Calculated properties

Cs2SCl6 [Fm-3m, No. 225] was studied in r²SCAN+rVV10, where its formation energy from the elements equals -1.31 eV/atom.